{"formula": "Pb2SO", "case": "two-dimensional (2D) nanosheet", "xc": "GGA-PBE", "electron affinity [eV]": 2.8}
{"formula": "Ge3H", "case": "two-dimensional (2D) nanosheet, outermost H replaced by Cl", "xc": "HSE", "electron affinity [eV]": 5.3}
{"formula": "rock-salt BaSe(001) slab", "sg": "Fm-3m, No. 225", "case": "6.7 Å thin film", "xc": "r²SCAN", "electron affinity [eV]": 1.8, "experimental value": "BaSe (cubic, Fm-3m): electron affinity 0.95 eV (298 K)"}
{"formula": "monoclinic CuGaSSe(010) slab", "sg": "Cc, No. 9", "case": "3.8 Å thin film", "xc": "DFT-LDA", "electron affinity [eV]": 3.8}